{"formula": "cubic Sn7Co3", "sg": "Im-3m", "case": "point defect Cd_{Sn} (7-fold site), 1 out of 28", "xc": "LDA", "remark": "doubtful: it includes the strain energy of another functional's geometry", "substitution energy [eV]": 0.02}